Computed values

- rhombohedral Na₂Fe₃F₈ (space group R3̄m): r2SCAN+U mass per unit volume 3.43 g/cm³, energy above the convex hull of competing phases 34 meV per atom
- monoclinic Rb₂La₂ZnTe₅ (space group P2₁/m): r2SCAN+rVV10 mass per unit volume 4.81 g/cm³, energy above the convex hull of competing phases 42 meV per atom, cohesive energy (E_coh) 3.89 eV/atom
- tetragonal BaMg₄Si₂ (space group P4₂/mnm): DFT (PBE) mass per unit volume 2.89 g/cm³, energy above the convex hull of competing phases 32 meV per atom, cohesive energy (E_coh) 2.65 eV/atom, DOS at EF 0.37 per eV per atom
- LiFe3O6 (space group R3): DFT (r2SCAN) mass per unit volume 4.77 g/cm³, cohesive energy (E_coh) 4.86 eV/atom
- tetragonal NaCaBi (space group P4/nmm): r2SCAN+rVV10 mass per unit volume 4.21 g/cm³, cohesive energy (E_coh) 2.68 eV/atom
- trigonal Zn₃MnS₄ (space group P3m1): DFT (r2SCAN) mass per unit volume 3.93 g/cm³, energy above the convex hull of competing phases 8 meV per atom, cohesive energy (E_coh) 3.44 eV/atom
- monoclinic AgSn₂Se₃ (space group C2/m): DFT (PBE) mass per unit volume 6.45 g/cm³, energy above the convex hull of competing phases 18 meV per atom, cohesive energy (E_coh) 3.11 eV/atom, DOS at EF 0.46 per eV per atom
- rhombohedral MnPdF₆ (space group R3̄): DFT (r2SCAN) mass per unit volume 4.70 g/cm³, energy above the convex hull of competing phases -65 meV per atom, cohesive energy (E_coh) 3.79 eV/atom